Calculated properties

Q: What does r2SCAN with semicore states give for an O atom (bonded to 2 In, 1 Ga and 1 Zn at 1.91 to 2.29 Å) in amorphous InGaZnO4 quenched at 3 K/ps (defect-free, melt-quenched sample 5) (remark: such values missed their lab check; a learned potential made the glass)?
A: The ¹⁷O quadrupolar coupling constant C_Q is -3.58 MHz.